First-principles data

* monoclinic zirconium oxide, Pt at the Zr position (PtZr), charge +2, spin 1, about C1 symmetry, nucleus: Zr with 7 O at 2.05 to 2.28 Å, 3.72 Å from the atom with the most spin: DFT-HSE06 (remark: hardly checked against measurements for such a metal; a lower, rearranged state exists; the isotropic part is numerically unsure by about 3 MHz; the isotropic part lacks core polarization) isotropic hyperfine parameter a for zirconium-91 -6.22 MHz